First-principles data

| crystal | symmetry | case | method | remark | energy relative to the solution obtained from ferromagnetic initial spins [meV per V atom] |
|---|---|---|---|---|---|
| α-VSO5 | P4/n | no spin | r2SCAN+rVV10 | doubtful: it includes the strain energy of another functional's geometry | 689.9 |